Simulation summary

[r2SCAN+rVV10] polar orthorhombic (Pca21) ZrO2 with Ca on 3.12% of the cation sites and compensating vacancies on 1.56% of the O sites, (001) film at 0% biaxial strain, one quasi-random Zr31CaO63 cell, uniform polarization reversal through the tetragonal structure: volume per cation site (at the transition state) = 34.10 Å³, computed band gap (at the transition state) = 4.27 eV
[ωB97M-V//ωB97X-D3(BJ)] Br⁻ formation from gas-phase POBr2⁻ by neutral loss of POBr (remark: not checked against measurements): dissociation energy at 0 K = 1.53 eV
[HISS] substitutional N at the O site in amorphous InGaZnO4 quenched at 270 K/ps, n-type limit (E_F at the CBM), ½N2 and ½O2 reservoirs, O site with pre-defect bonds Zn–O 2.00 and 2.00 Å, In–O 2.09 Å, Ga–O 2.26 Å (remark: a learned potential made the glass; not checked against measurements, and a related check on crystals missed; one site in one model): formation energy (charge -1) = 3.66 eV
[RPBE//PBE0-D3(BJ)] gas-phase reaction cyclo[CH2CH2CH2CH2CH2CH2CHCH] → cyclo[CH2CH2CH2CHCHCH2CHCH] + H2 (remark: not checked against measurements): reaction enthalpy at 298 K = 88.7 kJ/mol
[PBEsol] Sr-Ge co-doped wurtzite GaN with 16.7% Sr and 16.7% Ge on the cation sites, zero stress, one Ga32Sr8Ge8N48 special quasirandom structure (SQS) (remark: not checked against measurements; linear only in small strains): longitudinal sound speed along c at open circuit = 6.27 km/s
[DD-RSH-CAM] h-boron nitride [#194], B-site Cr (Cr_B): distance from the Cr atom to its nearest neighbour, N (charge +1) = 1.76 Å, displacement of the Cr atom from the lattice site (charge +1) = 0.97 Å, distance from the Cr atom to its nearest neighbour, N (charge 0) = 1.83 Å, displacement of the Cr atom from the lattice site (charge 0) = 1.02 Å, distance from the Cr atom to its nearest neighbour, N (charge -1) = 1.90 Å, displacement of the Cr atom from the lattice site (charge -1) = 1.07 Å
[ωB97M-V//ωB97X-D3(BJ)] gaseous SnMe3(CF3), name: trimethyl(trifluoromethyl)tin: change in the cation's energy on relaxing from the neutral's geometry = -1.31 eV
[HSE06 on r2SCAN+rVV10 geometries] polar Pca2₁ ZrO2 with anion-site N at 3.12% and charge-compensating O vacancies at 1.56% of the O sites, stress: 0, cell: Zr32O61N2, polarization reversal path: lowest found without constraints, formula units switched: 32 (remark: not checked against measurements; its saddle is one of uniform reversal): switching barrier = 30.9 meV per formula unit
[PBEsol] rutile tin dioxide, W-vacancy pair (W_Sn–V_Sn), ground-state configuration along the migration path (remark: not checked against measurements): lowest principal value of the elastic dipole (positive if it expands the crystal) (charge -2, Fermi level at the valence band top) = -1.7 eV, middle principal value of the elastic dipole (positive if it expands the crystal) (charge -2, Fermi level at the valence band top) = 2.7 eV, highest principal value of the elastic dipole (positive if it expands the crystal) (charge -2, Fermi level at the valence band top) = 6.5 eV
[optB88-vdW//r2SCAN+rVV10] pristine Cu(111), reaction [I]* + Hf(NMe2)4 → NMe2* + [I]Hf(NMe2)3 (Hf(NMe2)4 = tetrakis(dimethylamido)hafnium) at a full inhibitor layer of iodoethane (bound by EtI → C2H5* + I*; 2.7 per nm²), in-plane cell area 1.48 nm² (remark: not checked against measurements; from a constrained structure, not a true saddle): transition-state energy (relative to the separated reactants) = 0.59 eV, activation barrier (from the adsorbed state) = 1.47 eV
[rev-vdW-DF2//r2SCAN+rVV10] amorphous HfO2 with 6.7 OH per nm², reaction O-H* + Hf(MeCp)2Me(OMe) → O-Hf(MeCp)2Me* + MeOH (Hf(MeCp)2Me(OMe) = methoxo(methyl)bis(methylcyclopentadienyl)hafnium) at a full inhibitor layer of acetylacetone (enol) (bound by Hacac + OH* → C5H7O2* + H2O; 3.3 per nm²), 1.19 nm² cell (remark: not checked against measurements; a spectator ligand has slipped on or left its metal; a surface atom is drawn up, over an unknown barrier; one patch of a glass that a learned potential made): reaction energy (from the separated reactants to the adsorbed products) = 1.98 eV, reaction energy (from the separated reactants to the separated products) = 2.89 eV
[HSE06 on r2SCAN+rVV10 geometries] 180° ferroelectric domain wall lying in the (10-10) plane of wurtzite GaN, m-plane IDB*, +2% basal-plane biaxial strain (remark: not checked against measurements; small changes of the gap are unreliable): computed band gap (of a single domain, on the supercell's k-mesh) = 2.95 eV, computed band gap (with the walls, on the supercell's k-mesh) = 2.92 eV, valence band edge relative to a single domain's = 0.04 eV, conduction band edge relative to a single domain's = 0.01 eV
[B3LYP-D4/C-PCM] Si–N bond-breaking step in wet etching of silicon nitride by aqueous OH⁻ (Si(OH)-NH at one corner of a Si4(NH)6 cage cluster, H at the others), 3 additional explicit water molecules, 1 M etchant, associative mechanism (remark: this method missed its lab check; ωB97M-V's Si-N barriers are far below those from measured etch rates): Gibbs energy rise at 25 °C (between the two points that set ωB97M-V's barrier) = 70.0 kJ/mol
[PBEsol] orthorhombic Pca2_1 HfO2 with Gd and Ti on 6.25% and 3.12% of the cation sites and compensating V_O on 1.56% of the O sites, zero stress, one Hf29Gd2TiO63 special quasirandom structure (SQS) (remark: not checked against measurements): lattice constant a = 5.232 Å, lattice constant b = 5.045 Å, lattice constant c = 5.071 Å
[transition-state theory with Eckart tunneling on PBE0-D3(BJ)//ωB97X-D3(BJ)] the gas-phase reaction MoF6 + Si(NH2)(OSiH3)3 → Mo(NHSi(OSiH3)3)F5 + HF, second reactant: a molecular model of an amino group on oxide; surface modeled: silicon oxynitride (remark: not checked against measurements): log10 of the rate constant in cm³ molecule⁻¹ s⁻¹ (100 °C, high-pressure limit) = -25.9, log10 of the rate constant in cm³ molecule⁻¹ s⁻¹ (200 °C, high-pressure limit) = -23.9, log10 of the rate constant in cm³ molecule⁻¹ s⁻¹ (300 °C, high-pressure limit) = -22.7, log10 of the rate constant in cm³ molecule⁻¹ s⁻¹ (400 °C, high-pressure limit) = -21.8
[ωB97X-D3(BJ)] gaseous CoO(OH)2⁺, triplet, rearranged, cation of: dihydroxooxocobalt: shortest Co-O distance = 1.714 Å
[HSE06] hexagonal germanium dioxide, Ge-site B (B_Ge), charge 0, spin 1/2, about C1 symmetry, nucleus: Ge with 4 O at 1.73 to 1.78 Å, 1.78 Å from the atom with the most spin: net spin on the atom (in its Voronoi cell) = -0.006 electrons, net s spin on the atom (in its PAW sphere) = -0.007 electrons, net p spin on the atom (in its PAW sphere) = -0.014 electrons, net d spin on the atom (in its PAW sphere) = 0.007 electrons
[transition-state theory on r2SCAN+rVV10] pristine Mo(110), Mo(CO)6 adsorbed on a full inhibitor layer of C6H6 (bound by C6H6 → C6H5* + ½ H2; 2.6 per nm²), supercell area 1.54 nm², p_gas = 10 Pa (remark: not checked against measurements; it binds more strongly between the inhibitors; with estimated vibrations): log10 of the equilibrium fractional coverage by the intact molecule, ignoring reactions (250 °C) = -7.9
[r2SCAN-D4//ωB97X-D3(BJ)] electron attachment to an isolated H3PO4 molecule with dissociation into neutral PO(OH)2 and the OH⁻ anion, parent molecule: phosphoric acid (remark: not checked against measurements): thermochemical threshold energy at 0 K = 3.27 eV
[r2SCAN] complex of F with a Ge dangling bond (three Ge neighbors) in the vicinity of the Ge(001)/HfO2 interface, interface 1 (HfO2 on the upper Ge(001) face), 0.4 Å into the Ge (remark: one site in one model; shallow levels aren't counted; a lower structure may be missing): stable charge across the gap of Ge = 0.00 e
[r2SCAN on r2SCAN+rVV10 geometries] Ir(111), with a quarter layer of O in fcc hollows (2×2), reacted SiCl4 (split into Cl3Si (on Ir and O) and Cl (on Ir)), coverage 0.98 per nm² (remark: other products may be lower): work function with the adsorbate = 5.61 eV
[harmonic transition-state theory on rev-vdW-DF2] Al(C2H5)Cl(ads) → Al(C2H5)(ads) + Cl(ads) on NiAl(110) with mixed Al/Ni termination (remark: this method missed its lab check on barriers; no saddle was found on the path): log10 of the forward rate constant in s⁻¹ (200 °C) = 8.6, log10 of the forward rate constant in s⁻¹ (300 °C) = 9.5, log10 of the forward rate constant in s⁻¹ (400 °C) = 10.1
[HSE06 (partly with r2SCAN force constants) + T-matrix and Boltzmann transport] cubic diamond (carbon), vanadium at a substitutional site, defect conc. 1E20/cm3, q = -1, 2 unpaired e⁻, excl. free-carrier scattering (remark: the same calculation in r2SCAN missed its lab check on dopants that give free carriers; leaves out scattering by the defect's spin or reorientation; from a small supercell, whose images affect the defect strongly): mean phonon-defect scattering rate (4 THz) = 1.9 ns⁻¹, mean phonon-defect scattering rate (6 THz) = 99 ns⁻¹, mean phonon-defect scattering rate (8 THz) = 170 ns⁻¹, mean phonon-defect scattering rate (12 THz) = 73 ns⁻¹, mean phonon-defect scattering rate (16 THz) = 170 ns⁻¹, mean phonon-defect scattering rate (24 THz) = 120 ns⁻¹
[PBEsol ΔSCF on r2SCAN geometries] AlN (aluminum nitride), interstitial C (C_i), charge +4, atom: Al with 4 N at 1.79 to 1.96 Å and 1 C at 2.20 Å, 2.2 Å from the defect (remark: such values missed their lab check, which had only other elements): core-level Al 2p binding-energy shift (relative to the perfect crystal) = 2.56 eV
[B2GP-PLYP-D3(BJ)//ωB97X-D3(BJ)] gas-phase DEA reaction SiClBr3 + e⁻ → SiBr3⁻ + Cl (remark: not checked against measurements): thermochemical threshold energy at 0 K = 1.37 eV
[HSE06-D3(BJ)//r2SCAN+rVV10] a-SiO2 with a surface OH coverage of 4.1 per nm², tricarbonyl(trimethylenemethane)ruthenium adsorbed, in-plane cell area 1.45 nm² (remark: not checked against measurements; one patch of a glass that a learned potential made; the reference surface relaxed to a lower form; the slab has a lower form): molecular adsorption energy (negative if bound) = -0.93 eV
[transition-state theory on HSE06-D3(BJ)//r2SCAN+rVV10] NH2/NH-terminated amorphous Si3N4 (4.3 NH2/nm², 4.3 NH/nm²), reaction N-H* + Ru(EtCp)2 → N-Ru(EtCp)* + EtCpH (Ru(EtCp)2 = bis(ethylcyclopentadienyl)ruthenium) at a full inhibitor layer of hexafluoroacetylacetone (enol) (bound by Hhfac + NH2* → C5HO2F6* + NH3; 1.7 per nm²), less one molecule per cell,, supercell area 1.16 nm², p_gas = 10 Pa (remark: not checked against measurements; its edge-sharing tetrahedra may be unusually reactive; one patch of a glass that a learned potential made; the slab has a lower form; with estimated vibrations): log10 of the net rate per site in s⁻¹, ignoring competing reactions (150 °C) = -19.6, log10 of the net rate per site in s⁻¹, ignoring competing reactions (250 °C) = -16.0, log10 of the net rate per site in s⁻¹, ignoring competing reactions (350 °C) = -13.6
[PBE0-D3(BJ)//ωB97X-D3(BJ)] gas-phase DEA reaction SBr2 + e⁻ → SBr⁻ + Br (remark: not checked against measurements): thermochemical threshold energy at 0 K = -0.30 eV
[DD-r2SCAN] ordered Hf0.5Zr0.5O2 [#7], Hf-site Mn (Mn_Hf), net spin moment: 4 μB for charge -1, 5 μB for charge -2 (remark: the host also self-traps holes; such values missed their lab check): emission width at 0 K (hole capture at charge -2) = 0.55 eV
[BEEF-vdW on rescaled rev-vdW-DF2 geometries] one fluorine atom incorporated substitutionally on the tantalum sublattice 0.6 Å beneath the epsilon-TaN(10-11) surface terminated by nitrogen, optimized geometry has F off its nominal site (remark: the same calculation in rev-vdW-DF2 missed its lab check on pure metals; metastable, as the impurity lies over 1 eV lower away from the site; reference state: metastable, as a structure with a displaced host atom lies lower): segregation energy (from the like site 3.7 Å deep, negative if this site is favored) = -3.51 eV
[LDA] tetragonal (P42/nmc) HfO2:Nb,N with Nb at a cation-site fraction of 3.12% and N at an anion-site fraction of 1.56%, zero stress, one Hf31NbO63N special quasirandom structure (SQS) (remark: the same calculation in r2SCAN+rVV10 missed its lab check): energy relative to the polar Pca21 phase = 65.1 meV per formula unit
[r2SCAN+rVV10] V,N-codoped polar orthorhombic ZrO2 (Pca2₁) with V on 12.5% of cation sites and N on 6.25% of anion sites, zero external stress, one Zr28V4O60N4 SQS supercell, one domain, index 1 for the long axis and 3 for the polar axis, pointing along P relative to fluorite (remark: not checked against measurements; the polar phase is strongly distorted; a more distorted form of the stress-free polar phase is lower): piezoelectric constant d33 = -2.4 pm/V, piezoelectric constant d31 = -6.4 pm/V, piezoelectric constant d32 = -1.7 pm/V, piezoelectric constant d15 = -7.2 pm/V, piezoelectric constant d24 = 11.8 pm/V, piezoelectric constant d33,f of a clamped film (along c) = -4.55 pm/V